{"compound": "unsupported (100) nanosheet comprising 8 cationic layers of t-ZrO2 (P42/nmc)", "system": "(a, b, c) = (3.6, 3.6, 5.2) Å for indexing, bare slab in a (1 × 2) simulation cell", "method": "r2SCAN+rVV10", "remark": "not checked against measurements; it may have no barrier to the lower form; only metastable", "average bond length d_avg in cation layer 1 counted from the side where the vacuum level is higher [Å]": 2.130, "average bond length d_avg in cation layer 2 counted from the side where the vacuum level is higher [Å]": 2.141, "average bond length d_avg in cation layer 3 counted from the side where the vacuum level is higher [Å]": 2.178, "average bond length d_avg in cation layer 4 counted from the side where the vacuum level is higher [Å]": 2.157, "average bond length d_avg in cation layer 5 counted from the side where the vacuum level is higher [Å]": 2.163, "average bond length d_avg in cation layer 6 counted from the side where the vacuum level is higher [Å]": 2.148}
{"compound": "unsupported (001) nanosheet comprising 6 cationic layers of antipolar Pbca-HfO2", "system": "indexed using lattice parameters 10.0, 5.2 and 5.0 Å, applied biaxial strain of -3%, nothing adsorbed", "method": "r2SCAN+rVV10", "remark": "not checked against measurements", "average bond length d_avg in cation layer 1 from the surface (mean of both sides of the slab) [Å]": 2.048, "average bond length d_avg in cation layer 2 from the surface (mean of both sides of the slab) [Å]": 2.107, "average bond length d_avg in cation layer 3 from the surface (mean of both sides of the slab) [Å]": 2.107}
{"compound": "isolated slab with 8 metal-atom layers built from bulk P21/c Hf0.5Zr0.5O2 in the (-101) orientation", "system": "alternating Hf and Zr planes, 3 O replaced by NH per 35 Å² cell on each surface", "method": "r2SCAN+rVV10", "remark": "not checked against measurements", "average bond length d_avg in cation layer 1 from the surface (mean of both sides of the slab) [Å]": 2.134, "average bond length d_avg in cation layer 2 from the surface (mean of both sides of the slab) [Å]": 2.154, "average bond length d_avg in cation layer 3 from the surface (mean of both sides of the slab) [Å]": 2.151, "average bond length d_avg in cation layer 4 from the surface (mean of both sides of the slab) [Å]": 2.135}